compound & space group & functional & DOS(EF) [per eV per atom] \\
\hline
Al3 Cu2 Fe1 Ti3 & P-62m & r2SCAN & 0.53 \\
La1 P2 Rh5 Sb1 & P4/mmm & r2SCAN & 0.31 \\
Zr4Pt & I4/mmm & r2SCAN & 0.96 \\
Cr4 Ta1 V1 & F-43m & r2SCAN & 1.02 \\